hafnium tin sulfide HfSnS4 [P-4m2, #115], at 1.5 GPa by PBEsol => a-axis length 4.305 Å, cell length c 6.617 Å, density 5.762 g/cm3, mean nearest-neighbour distance 2.489 Å, minimum first-shell distance around Hf 2.451 Å, longest Hf bond length in the first coordination shell 2.451 Å
TiNbCu2 intermetallic [Pmm2, #25] by PBE => a-axis length 2.733 Å, length of lattice vector b 4.663 Å, cell length c 4.685 Å, density 7.450 g/cm3, mean nearest-neighbour distance 2.700 Å, minimum first-shell distance around Nb 2.703 Å
In8TeSSe6 [Cm, #8] by r2SCAN+D3(BJ) => a-axis length 34.69 Å, length of lattice vector b 4.043 Å, cell length c 6.991 Å, density 5.365 g/cm3, mean nearest-neighbour distance 2.636 Å, angle β between the conventional lattice vectors a and c 101.6 degrees
Ti4CN3 [Pm-3m, #221], at 5 GPa by PBEsol => a-axis length 4.202 Å, density 5.496 g/cm3, mean nearest-neighbour distance 2.101 Å, minimum first-shell distance around C 2.101 Å, longest C bond length in the first coordination shell 2.101 Å, volumetric strain -1.631 %
scandium aluminum indium nitride Sc6AlInN8 [P2/m, #10], +0.5% uniaxial strain along [010] by PBE => a-axis length 5.521 Å, length of lattice vector b 3.206 Å, cell length c 10.47 Å, density 4.769 g/cm3, mean nearest-neighbour distance 2.212 Å, minimum first-shell distance around In 2.267 Å
BaMn2As2O10 [Fddd, #70] by PBE+U => a-axis length 7.872 Å, length of lattice vector b 11.93 Å, cell length c 17.07 Å
Er5Pr3Ni2Sn2 [F-43m] by PBE => a-axis length 13.68 Å
molybdenum zirconium tantalum selenide MoZrTaSe6, sheet by PBE => a-axis length 6.122 Å, mean nearest-neighbour distance 2.607 Å, z_max − z_min of the atomic positions 3.306 Å
Zr3Ti3Hg2 [R32] by LDA => a-axis length 7.469 Å, cell length c 9.177 Å, density 9.198 g/cm3, mean nearest-neighbour distance 2.711 Å, minimum first-shell distance around Zr 2.643 Å, longest Zr bond length in the first coordination shell 3.275 Å
barium zirconium titanium oxide Ba3ZrTi2O9 [Pmm2, #25] by r2SCAN => a-axis length 4.077 Å, length of lattice vector b 12.10 Å, cell length c 4.160 Å, density 6.011 g/cm3, mean nearest-neighbour distance 2.124 Å, minimum first-shell distance around Zr 2.039 Å
yttrium chromium germanide YCr4Ge2 [P42/mnm, #136] by PBE => a-axis length 7.222 Å, cell length c 4.133 Å
iron nickel oxide FeNi2O3 [P-3m1, #164] by PBEsol (remark: not the ground state) => a-axis length 2.939 Å, cell length c 7.269 Å, density 6.757 g/cm3, mean nearest-neighbour distance 2.077 Å, minimum first-shell distance around O 2.061 Å, longest O bond length in the first coordination shell 2.102 Å
magnesium zinc oxide MgZn2O3 [P3m1, #156], at 8 GPa by PBEsol => a-axis length 3.177 Å, cell length c 7.724 Å, density 4.995 g/cm3, mean nearest-neighbour distance 1.937 Å, minimum first-shell distance around Mg 1.929 Å, longest Mg bond length in the first coordination shell 1.939 Å
BiSbSeTe2 [R3m, #160], at 6 GPa by PBE+D3(BJ) => a-axis length 4.108 Å, cell length c 28.33 Å, density 8.001 g/cm3, mean nearest-neighbour distance 2.951 Å, minimum first-shell distance around Sb 2.920 Å, longest Sb bond length in the first coordination shell 2.934 Å
ordered W0.25Mo0.75Te2 [Pmm2, #25], -1% uniaxial strain along [001] by rev-vdW-DF2 => a-axis length 3.543 Å, length of lattice vector b 14.10 Å, cell length c 6.063 Å, density 8.184 g/cm3, mean nearest-neighbour distance 2.725 Å, minimum first-shell distance around Te 2.724 Å
NiO [P42/mmc] by PBEsol => a-axis length 2.782 Å, cell length c 4.959 Å, density 6.462 g/cm3, mean nearest-neighbour distance 1.863 Å, minimum first-shell distance around Ni 1.863 Å, longest Ni bond length in the first coordination shell 1.863 Å; vs experiment: NiO (Fm-3m): density 6.8 g/cm³ (theoretical density)